Calculated properties

HSE06 ΔSCF on r2SCAN+rVV10 geometries predicts that a C atom (in a molecule with no bond to the surface; bonded to 3 H and N; C-N 1.46 Å) of intact adsorbed Sn(NMe2)4 on α-cristobalite SiO2(101) with 2.4 OSiMe3 and 2.4 OH per nm² (coverage 0.61 per nm²) (remark: its lab check passed, but had no case like this; one of several forms of this termination; at best metastable, as a reacted form is lower) has a core-level C 1s binding energy (from the vacuum level of the adsorbate-free surface, calibrated to one measured line) of 289.77 eV.

HSE06 ΔSCF on r2SCAN+rVV10 geometries gives a C atom (in C10H24N3W; bonded to N and 3 C; C-N 1.50 Å, C-C 1.53 to 1.54 Å) of the adsorbed product of the step O-H* + W(NtBu)2(NMe2)2 → O-W(NtBu)2(NMe2)* + HNMe2 on OH-terminated m-HfO₂(1̄11) (terminal OH: 2.3 nm⁻², bridging OH: 2.3 nm⁻²) (coverage 0.76 × 10¹⁴ cm⁻²) (remark: its lab check passed, but had no case like this; the product may have lower forms) a core-level C 1s binding energy (from the vacuum level of the adsorbate-free surface, calibrated to one measured line) of 290.67 eV.